First-principles data

At the optB88-vdW level, W3S2 (I4/mmm) shows a density of states within about 0.2 eV of the Fermi energy of 0.820 states/eV per atom.
At the r²SCAN level, Rh2Pt7 (Fmmm) (constrained to the Co2Pt7 lattice) shows a density of states within about 0.2 eV of the Fermi energy of 1.782 states/eV per atom, a Voigt–Reuss–Hill shear modulus of 88.72 GPa, a polycrystalline Young's modulus (Hill) of 243.5 GPa, a ν (Hill average) of 0.372, a vL (polycrystal) of 4.673 km/s and a transverse acoustic velocity vT in polycrystalline form of 2.109 km/s.
According to MS-PBEl, Pd3PtTe6 (R3m) has a density of states within about 0.2 eV of the Fermi energy of 0.367 states/eV per atom.
According to r²SCAN, a sheet of HfSnTeS3 has a density of states within about 0.2 eV of the Fermi energy of 0.159 states/eV per atom.
According to MS1, Zr2PdSi2 (Immm) (uniaxial strain ε = +1% along [010]) has a density of states within about 0.2 eV of the Fermi energy of 0.564 states/eV per atom, an E_strained − E_unstrained of 1.059 meV/atom and a uniaxial normal stress (compression negative) of 2.066 GPa.
According to WC, Pd2Cd (P63/mmc) has a density of states within about 0.2 eV of the Fermi energy of 0.346 states/eV per atom.
According to PBEsol+D3(BJ), LaAuCuGa2 (P4/nmm) (biaxial ε∥ = -0.5%, (001) plane) has a density of states within about 0.2 eV of the Fermi energy of 0.594 states/eV per atom.
At the GGA-PBEsol level, MoAs2 (C2/m) (biaxial ε∥ = -2%, (010) plane) shows a density of states within about 0.2 eV of the Fermi energy of 0.356 states/eV per atom, an E_strained − E_unstrained of 15.56 meV/atom and an avg. in-plane stress (+ = tension) of -7.567 GPa.
According to HSE, TaTiMoPd (P4mm) (+3% shear strain between [100] and [001]) has a density of states within about 0.2 eV of the Fermi energy of 0.479 states/eV per atom and an average Fermi velocity of 4.971 10⁵ m/s.
According to r²SCAN, TaPd3Si5 (Imm2) has a density of states within about 0.2 eV of the Fermi energy of 0.413 states/eV per atom.
At the HSEsol+SOC level, Zn2InBi2 (I4/mmm) (constrained to the Zn2InSb2 lattice) shows a density of states within about 0.2 eV of the Fermi energy of 0.298 states/eV per atom.
According to PBEsol+SOC, NbPt2Ni (I4/mmm) (constrained to the HfPt2Ni lattice) has a density of states within about 0.2 eV of the Fermi energy of 0.521 states/eV per atom and a largest local spin magnetic moment μ_spin of 0.000 μB.
According to GGA-PBEsol, Mg2ZnSb2 (P3m1) has a density of states within about 0.2 eV of the Fermi energy of 0.115 states/eV per atom, a Voigt–Reuss–Hill shear modulus of 19.52 GPa, a polycrystalline Young's modulus (Hill) of 51.66 GPa, an elastic stiffness c11 of 80.62 GPa, an elastic stiffness c12 of 41.63 GPa and an elastic stiffness c13 of 28.44 GPa.
According to LDA, B2 NiTi (Pm-3m) (at 8 GPa) has a density of states within about 0.2 eV of the Fermi energy of 1.351 states/eV per atom and an average Fermi velocity of 3.521 10⁵ m/s.
At the LDA (VWN) level, Ni2Cu (P-3m1) (biaxial ε∥ = +1.5%, (0001) plane) shows a density of states within about 0.2 eV of the Fermi energy of 1.414 states/eV per atom, an average Fermi velocity of 2.364 10⁵ m/s, a spin polarization near EF of -67.26 % and a largest local spin magnetic moment μ_spin of 0.450 μB.
At the AM05 level, Ta2MoSiC4 (P3m1) shows a density of states within about 0.2 eV of the Fermi energy of 0.524 states/eV per atom.
According to GGA-PBEsol, Ti4AuC2As (P-6m2) (uniaxial strain ε = +3% along [11-20]) has a density of states within about 0.2 eV of the Fermi energy of 0.633 states/eV per atom, an E_strained − E_unstrained of 3.681 meV/atom and a uniaxial normal stress (compression negative) of 4.078 GPa.
According to mBEEF, HfTe2 (P6_3mc) has a density of states within about 0.2 eV of the Fermi energy of 0.210 states/eV per atom.
At the rev-vdW-DF2 level, Ge2Ga2Te5 (P-3m1) (biaxial ε∥ = +1%, (0001) plane) shows a density of states within about 0.2 eV of the Fermi energy of 0.371 states/eV per atom and an avg. in-plane stress (+ = tension) of 0.732 GPa.
According to BLYP, Mo3TaC2N2 (R-3m) has a density of states within about 0.2 eV of the Fermi energy of 0.561 states/eV per atom.
At the WC level, V2B (I4/mcm) (at 5 GPa) shows a density of states within about 0.2 eV of the Fermi energy of 0.612 states/eV per atom.
According to BEEF-vdW, Ag3BiO6 (Cmmm) has a density of states within about 0.2 eV of the Fermi energy of 0.993 states/eV per atom.
At the GGA-PBEsol level, purple plague (AuAl2) (Fm-3m) shows a density of states within about 0.2 eV of the Fermi energy of 0.304 states/eV per atom and an average Fermi velocity of 10.93 10⁵ m/s.
According to SG4, Ti4VIn3 (I4/mmm) (uniaxial strain ε = +3% along [100]) has a density of states within about 0.2 eV of the Fermi energy of 0.640 states/eV per atom, an E_strained − E_unstrained of 4.887 meV/atom and a uniaxial normal stress (compression negative) of 3.144 GPa.